Computed values

[r2SCAN ΔSCF on r2SCAN+rVV10 geometries] clean Ru(0001) surface, surface Ru atom (bonded to 9 Ru, and to Mo of the adsorbate; level with the adsorbate-free surface's top heavy atom) beside the adsorbed product of the step MoO2Cl2 → MoO2Cl* + Cl*, surface coverage 0.99 nm⁻² (remark: its lab check passed, but had no case like this; the product may have lower forms): core-level Ru 3d5/2 binding energy (from the Fermi level, calibrated to one measured line) = 279.74 eV, core-level Ru 3d5/2 binding-energy shift (relative to the substrate's own line) = -0.26 eV, initial-state part of the Ru 3d5/2 shift (relative to the substrate's own line) = -0.26 eV, final-state (screening) part of the Ru 3d5/2 shift (relative to the substrate's own line) = 0.00 eV
[RPBE ΔSCF on r2SCAN+rVV10 geometries] clean RuAl(110), surface Ru atom (bonded to 6 Al and 4 Ru, and to Ta and Cl of the adsorbate; 0.1 Å above the adsorbate-free surface's top heavy atom; one of 2 alike) beside reacted TaCl5 (split into Cl4Ta (on Al and Ru) and Cl (on Al and Ru)), surface coverage 1.00 nm⁻² (remark: its lab check passed, but had no case like this; its calibration, in a metal, may not carry over; other products may be lower): core-level Ru 3d5/2 binding energy (from the Fermi level, calibrated to one measured line) = 279.21 eV